NH3* + O* → NH2* + OH* on Ir(111) (7.8 O/nm² precoverage), periodic surface cell of 1.03 square nanometres by r2SCAN+rVV10//rev-vdW-DF2 (remark: the same calculation in rev-vdW-DF2 missed its lab check on clean surfaces' barriers) => reaction barrier referenced to the separately adsorbed reactants 0.89 eV, Ea of the reverse step, with the products adsorbed apart as the reference 0.04 eV, transition-state destabilisation relative to the clean surface, both energies referenced to the gas (positive = less stable) 0.77 eV
Mo (space group Im-3m), in tension along [111], other stresses relaxed by r2SCAN meta-GGA => transverse strain ε⊥ orthogonal to [1-10] and the load under an applied tensile strain of 1% -0.3 %, transverse strain ε⊥ orthogonal to [1-10] and the load under an applied tensile strain of 2.5% -0.8 %, transverse strain ε⊥ orthogonal to [1-10] and the load under an applied tensile strain of 5% -1.6 %, transverse strain ε⊥ orthogonal to [1-10] and the load under an applied tensile strain of 7.5% -2.3 %, transverse strain ε⊥ orthogonal to [1-10] and the load under an applied tensile strain of 10% -3.0 %, transverse strain ε⊥ orthogonal to [1-10] and the load under an applied tensile strain of 12.5% -3.7 %
gas-phase dissociation BuPO3H2 → CH3CH2CH2CH2PO2OH + H, parent molecule: butylphosphonic acid by ωB97M-V//ωB97X-D3(BJ) (remark: not checked against measurements) => dissociation energy at 0 K 4.85 eV
InGaZnO4 (amorphous, quench rate = 3 K/ps), O atom (bonded to 3 In and 1 Zn; to 4 In without the defect; 3.20 Å from the defect) at an O vacancy (charge +2; the missing O was bonded to 1 In, 1 Ga and 2 Zn; nearest metals Zn at 2.2 Å, In at 2.5 Å, Ga at 2.7 Å, Zn at 3.0 Å and In at 3.5 Å) by LAK on r2SCAN geometries (remark: such values missed their lab check; a learned potential made the glass; includes a lasting rearrangement of the glass; the sign means little, as η is near 1) => ¹⁷O C_Q -2.03 MHz
a-SiO2 slab with 4.1 surface OH per nm², reaction O-H* + Zr(NMe2)4 → O-Zr(NMe2)3* + HNMe2 (Zr(NMe2)4 = tetrakis(dimethylamido)zirconium) at a full inhibitor layer of (dimethylamino)trimethylsilane (bound by SiMe3(NMe2) + H* → SiC3H9* + C2H7N; 2.8 per nm²), 1.45 nm² slab cell, gas phase at 10 Pa by transition-state theory on r2SCAN+rVV10 (remark: not checked against measurements; one patch of a glass that a learned potential made; the slab has a lower form; with estimated vibrations) => Arrhenius Ea of the reaction from the adsorbed state at 250 °C 1.44 eV, log₁₀ of the Arrhenius prefactor for the surface reaction starting from the adsorbed state, in s⁻¹, at 250 °C 8.7, base-10 logarithm of the unimolecular rate constant from the adsorbed state in s⁻¹ at 250 °C -5.2, log10(k_rev/s⁻¹) at 250 °C 5.0, log10 of the reaction probability per surface collision at 250 °C -18.1
gas-phase dissociative ionization e⁻ + TaF5(NCMe) → TaF5 + MeCN⁺ + 2 e⁻, NCMe: acetonitrile by PBE0-D3(BJ)//ωB97X-D3(BJ) (remark: not checked against measurements) => thermodynamic threshold (T = 0 K) 12.72 eV
elemental silicon (space group Fd-3m), slip by 1/2[1-10] on (111), shuffle-type slip, 2×10²⁰ h⁺/cm³ of free carriers by PBEsol on r2SCAN geometries (remark: not checked against measurements) => unstable SFE with out-of-plane relaxation only 1455 mJ/m²
Ru atom dissolved interstitially in amorphous TiSi, largest interstitial voids as initial sites, relaxed, arithmetic mean over sites by RPBE on r2SCAN geometries (remark: the same calculation in r2SCAN missed its lab check; a learned potential made the glass; a lower path may be missing; single hops understate the barrier to diffusion) => min Em (single hop) 1.43 eV, dissolution energy at the saddle point of the lowest-barrier hop, relative to bulk Ru 0.40 eV